Formula; Symmetry; Case; Functional; Remark; Result
RuSb; Pnma; r2SCAN structure, axes b < a < c; DFT (PBEsol); -; G/A (ballistic) across (111) 0.671 ×10¹⁵ S/m²
Ru3/Ru(0001); -; most stable cluster geometry obtained, surface reaction not included; RPBE; the same calculation in r2SCAN+rVV10 missed its lab check; "energy gain per atom on clustering of isolated adatoms (positive if clustering is favorable) 0.30 eV; detachment energy of one atom to an isolated adatom 0.69 eV; excess energy per atom relative to the bulk metal 0.89 eV; E_b = (E_slab + n E_atom − E_cluster/slab)/n 5.08 eV"
amorphous In-Zn-O with In:Zn = 2:1; -; "Zn atom (bonded to 4 O; 2.66 Å from the defect) at interstitial H (charge -1; as a hydroxyl; nearest metals In at 2.6 Å, Zn at 2.7 Å, In at 2.7 Å, In at 2.7 Å and Zn at 2.8 Å)"; LAK on r²SCAN geometries; "such values missed their lab check; a learned potential made the glass; it may ionize in a larger cell; metals trap two of the electrons, and in HSE06 such forms are almost never as stable as charge +1"; ⁶⁷Zn NMR quadrupolar coupling parameter C_Q 32.0 MHz
H⁻ production by DEA to gas-phase TaH2F with TaHF as the neutral fragment; -; -; r²SCAN-D4//ωB97X-D3(BJ); "not checked against measurements; a ground state's spin is unsure"; E_th (thermochemical, 0 K) 2.60 eV
Ir(111), with a quarter layer of O in fcc hollows (2×2), after adsorbing 11.8 Cl per nm²; -; reaction 1/2 Cl2(g) → Cl(surface), 1.02 nm² cell; RPBE//r²SCAN+rVV10; "r2SCAN+rVV10 missed its lab check; a rebuilt layer, which a real surface needn't reach; r2SCAN+rVV10's magnetism here may be an artefact"; "mean energy change of the reaction on going from zero to this coverage -0.51 eV; ΔE_r averaged over the coverage interval starting at 7.9 nm⁻² and ending at this coverage -0.41 eV"
gas-phase reaction MoOF4 + SiCl(OSiH3)3 → Mo(OSi(OSiH3)3)ClF4; -; "second reactant: a molecular model of a chloride; surface modeled: silica"; PBE0-D3(BJ)//ωB97X-D3(BJ); not checked against measurements; activation enthalpy at 298 K relative to the separated reactants on the singlet surface 108.1 kJ/mol
InGaZnO4 in the amorphous state; -; "Ga atom (bonded to 4 O; 2.69 Å from the defect) at interstitial H (charge -1; as H on metal; nearest metals Ga at 1.8 Å, In at 1.9 Å, Ga at 2.7 Å, Zn at 3.0 Å and In at 3.1 Å)"; DFT (r2SCAN); "not checked against measurements; a learned potential made the glass; usually not the lowest form at this charge; without the cell's charged background, about 0.2 eV higher per unit of positive charge; with the core hole its sign may differ"; "Ga 1s binding energy shift without final-state effects, relative to the Ga average in the defect-free film -0.07 eV; initial-state contribution to the Ga 1s binding energy shift, referenced to the same atom with no defect present -0.04 eV"
4H-SiC; P63mc; W on Si's site, 4H polytype, quasi-cubic (k) Si site, neutral, 2 unpaired electrons, 1e20 defects/cm³; r²SCAN + T-matrix and Boltzmann transport; "this method missed its lab check; leaves out scattering by the defect's spin or reorientation"; "mean phonon-defect scattering rate at 2 THz (mass perturbation only) 3.5 ns⁻¹; mean phonon-defect scattering rate at 3 THz (mass perturbation only) 40 ns⁻¹; mean phonon-defect scattering rate at 4 THz (mass perturbation only) 600 ns⁻¹; mean phonon-defect scattering rate at 6 THz (mass perturbation only) 140 ns⁻¹; mean phonon-defect scattering rate at 8 THz (mass perturbation only) 62 ns⁻¹; mean phonon-defect scattering rate at 12 THz (mass perturbation only) 67 ns⁻¹"
wurtzite Al0.75Sc0.25N containing 8.33 at.% gallium relative to total cations; -; (0001) thin film under +2% biaxial strain, one quasirandom Al32Sc12Ga4N48 supercell; r²SCAN+rVV10; -; "average Z*_Born(Al) for directions perpendicular to c 2.62 e; mean c-axis Born effective charge of Al 2.77 e; average Z*_Born(Ga) for directions perpendicular to c 2.68 e; mean c-axis Born effective charge of Ga 2.81 e; average Z*_Born(Sc) for directions perpendicular to c 2.97 e; mean c-axis Born effective charge of Sc 3.33 e"
wurtzite AlN with Ca on 4.17% of the cation sites and Ti on 4.17% of the cation sites; -; stress-free, one quasi-random Al44Ca2Ti2N48 cell, uniform polarization reversal through the layered hexagonal structure; DFT (r2SCAN); not checked against measurements; "ferroelectric switching energy barrier 211.5 meV per formula unit; reaction energy of polarization switching, E_final − E_initial, without dopant rearrangement 4.9 meV per formula unit; spontaneous polarization P_s (half the switched charge along c) 130.7 μC/cm2"
β-Si3N4; -; Ge–vacancy defect pair (GeSi–VN), charge +1, on the N site with 3 Si at 1.73 to 1.74 Å, atom: N with 2 Si at 1.71 to 1.74 Å and 1 Ge at 1.89 Å, 1.9 Å from the defect; HSE06 ΔSCF on r²SCAN geometries; such values missed their lab check; "N 1s binding energy shift with respect to the corresponding site in the pristine bulk 0.12 eV; ΔE_B(N 1s) relative to the perfect-crystal N site average 0.22 eV"
the third transition state in the aqueous cleavage of the Si-H bond of Si(OSiH3)3-H (a cluster model of silicon's native oxide) by HF2⁻; -; "3 further explicit waters, etchant at 1 mol/L, associative path; at this point: Si-H breaks and H transfer"; B3LYP-D4/C-PCM; -; "silicon–hydrogen separation along the bond to the leaving group 1.741 Å; absolute value of the imaginary frequency 572 cm-1"
amorphous In-Zn oxide (In:Zn = 1:5); -; "Zn atom (bonded to 4 O; 3.21 Å from the defect) at interstitial H (charge -1; as a hydroxyl; nearest metals Zn at 2.3 Å, Zn at 2.3 Å, Zn at 2.6 Å, Zn at 2.7 Å and Zn at 2.9 Å)"; HSE06 on r²SCAN geometries; "such values missed their lab check; a learned potential made the glass; it may ionize in a larger cell; metals trap two of the electrons, and in HSE06 such forms are almost never as stable as charge +1"; ⁶⁷Zn NMR quadrupolar coupling parameter C_Q 16.2 MHz
C2H2 adsorbed on Ni(111); -; -; detailed balance with unit sticking on optB88-vdW//rev-vdW-DF2; the same calculation in rev-vdW-DF2 missed its lab check on binding energies; "log10 of the desorption rate constant in s⁻¹ at 200 °C -10.9; log10 of the desorption rate constant in s⁻¹ at 300 °C -6.1; log10 of the desorption rate constant in s⁻¹ at 400 °C -2.7"
gaseous TeCl3; -; name: tellurium trichloride; ωB97M-V without VV10//ωB97X-D3(BJ); not checked against measurements; static isotropic electronic polarizability α_iso 13.6 Å3
S-doped SnO2 (P42/mnm, 2.08% of O sites substituted, 1.1×10²¹ cm⁻³); -; periodic array of neutral dopants, at the undoped r2SCAN lattice, site symmetry m, no spin-orbit coupling; LAK on r²SCAN geometries; "not checked against measurements; another form is close in energy, and other methods may prefer it"; number of free carriers each dopant contributes to the host bands 0.00
amorphous oxide with a metal composition of In:Ga:Zn = 1:4:1; -; O atom (bonded to 1 In and 2 Ga at 1.87 to 2.39 Å), quenched sample no. 1, free of defects; r²SCAN with semicore states; "such values missed their lab check; a learned potential made the glass"; oxygen-17 quadrupolar coupling C_Q 4.83 MHz
gas-phase dissociative ionization e⁻ + SiF2(OEt) → SiF(OEt) + F⁺ + 2 e⁻; -; -; r²SCAN-D4//ωB97X-D3(BJ); not checked against measurements; E_th (thermochemical, 0 K) 22.29 eV
Rh3Pb2Se2; R-3m; r2SCAN structure; DFT (PBEsol); -; "ρλ along the a axis at constant λ 22.0 ×10⁻¹⁶ Ω m²; c-axis ρ₀λ figure of merit in the constant-mean-free-path approximation 30.8 ×10⁻¹⁶ Ω m²; resistivity scaling figure of merit ρλ (constant-λ approximation, from orientation-averaged σ) 24.3 ×10⁻¹⁶ Ω m²"
amorphous In-Ga-Zn oxide (In:Ga:Zn = 4:2:3); -; "O atom (bonded to 2 In and 1 Ga; 1.66 Å from the defect) at interstitial H (charge +1; as a hydroxyl; nearest metals Ga at 2.4 Å, In at 2.7 Å, Ga at 2.8 Å, In at 2.8 Å and In at 2.8 Å)"; DFT (r2SCAN); "such values missed their lab check; a learned potential made the glass; the sign means little, as η is near 1"; "oxygen-17 quadrupolar coupling C_Q 2.35 MHz; EFG tensor asymmetry 0.92"
zinc-blende GaAs; F-43m; Si on Ga's site, charge +1, no free-carrier scattering, 1e20 defects/cm³; PBEsol (partly with r²SCAN force constants) + T-matrix and Boltzmann transport; "the same calculation in r2SCAN missed its lab check on dopants that give free carriers; the defect's scattering is probably a little low"; "drop in κ_lat at T = 300 K 15 %; excess thermal resistivity at 300 K 4.9 m K/kW"
amorphous In-Zn-O with In:Zn = 1:2; -; "In atom (bonded to 5 O; 2.75 Å from the defect) at interstitial H (charge -1; as a hydroxyl; nearest metals Zn at 2.3 Å, Zn at 2.4 Å, Zn at 2.5 Å, In at 2.8 Å and Zn at 3.0 Å)"; DFT (r2SCAN); "such values missed their lab check, which had only other elements; a learned potential made the glass; metals trap two of the electrons, and in HSE06 such forms are almost never as stable as charge +1"; "C_Q (e²qQ/h) of ¹¹⁵In 80 MHz; EFG tensor asymmetry 0.61"
octafluorocyclobutane adsorbed on bare cubic TaN(100), distorted; -; coverage 0.65 per nm², reacted: split into C4F6 (on Ta) and 2 × F (on Ta), 2 C-F bonds opened; r²SCAN+rVV10; "the thin slab distorts; the surface is metastable, as it has a lower form"; "net Bader charge of the original adsorbate species -1.46 e; Φ(with adsorbate) − Φ(without adsorbate) 0.04 eV"
Pca2₁ Hf0.5Zr0.5O2 with 9.38% Ni on cation sites, compensated by vacancies on 4.69% of O sites; -; relaxed lattice parameters and positions (zero stress), one Zr15Hf14Ni3O61 SQS, no configurational averaging; r²SCAN+rVV10; not checked against measurements; ε_∞ (mean) 4.86